NaSnP (P63mc)
functional: PBE0@PBE
computed smallest direct gap: 2.332 eV

ScCu2InO4 (P-3m1), zinc dopant on a copper site, dopant: Zn, 12.5%
functional: GGA-PBE
remark: doubtful
net spin moment of the cell: 0.114 μB
largest spin moment on one atom: 0.018 μB